Simulation summary

| crystal | space group | case | theory | remark | result |
|---|---|---|---|---|---|
| Sc2PdAu | P4/mmm, no. 123 | - | MS-PBEl | doubtful: it includes the strain energy of another functional's geometry | formation energy -0.94 eV atom⁻¹ |
| Ta7Ni6 | R-3m, no. 166 | (10-11) face, 8.3 Å film | r2SCAN+rVV10 | - | DOS within ~0.2 eV of EF 1.014 states/eV per atom |
| ordered In0.25Ga0.75P0.25As0.75 | P1, no. 1 | - | LDA | doubtful: it includes the strain energy of another functional's geometry | formation energy -0.28 eV atom⁻¹ |
| ordered CoGa0.75Al0.25 | P4/mmm, no. 123 | (110) face, 8.0 Å film | HISS | doubtful: it includes the strain energy of another functional's geometry | E_surf 2.07 J/m2 |
| Ni5Si3 | P6_3/mcm, no. 193 | vanadium replacing Ni (8-fold site), 1 in 20 | r2SCAN+rVV10 | - | substitution energy E_sub 0.67 eV |
| Sr2AlBiO6 | I4/m, no. 87 | - | EV93 | - | computed lowest direct band-gap energy E_dir 1.280 eV |
| CoNi2Te2 | Ibam, no. 72 | (010) face, 5.2 Å film | PBEsol+DMFT | - | maximum PM-phase persistent d-shell moment 0.375 Bohr magnetons; maximum instantaneous local moment of a d shell 1.476 Bohr magnetons; effective mass enhancement 1.810 |
| Pd6Ge2S | P-62m, no. 189 | (10-10) face, 17.9 Å film | r2SCAN | - | DOS within ~0.2 eV of EF 0.408 states/eV per atom |
| Mg5ZnO6 | P-4m2 | (110) surface, 7.9 Å film | HSE06 | - | computed lowest direct band-gap energy E_dir 3.591 eV |
| Fe5Co | P4/mmm, no. 123 | neutral vacant Fe site (VFe) (site 1 of 3), 24-atom cell | PBEsol | - | mean outward displacement of first-shell atoms from the defect site -0.067 angstrom; greatest distance moved by any host atom 0.067 angstrom |
| Pb2SnSSe2 | P-3m1 | - | HISS | doubtful | electron effective mass 0.14 m_0 |
| ordered Zn0.25Cd0.25Hg0.5Te | Cm, no. 8 | - | HSE06 | doubtful: it includes the strain energy of another functional's geometry | alloy formation enthalpy from the P3m1 parent compounds CdHgTe2 and ZnHgTe2 -0.737 meV/atom |
| GaAl3BAs5 | R3m, no. 160 | (11-20) face, 5.8 Å film | r2SCAN+D4 | - | E_surf 0.84 J/m2 |
| La4RuIr | Cmmm, no. 65 | (100) face, 4.7 Å film | HSE06 | - | work function Φ 2.81 eV |
| ordered AlP0.4Sb0.6 | R3m, no. 160 | (11-20) face, 8.3 Å film | LDA | doubtful: it includes the strain energy of another functional's geometry | E_surf 0.70 J/m2 |
| SrBiO3 | R-3, no. 148 | (11-20) face, 6.1 Å film | r2SCAN+D3(BJ)-ATM | - | electron affinity χ 4.17 eV |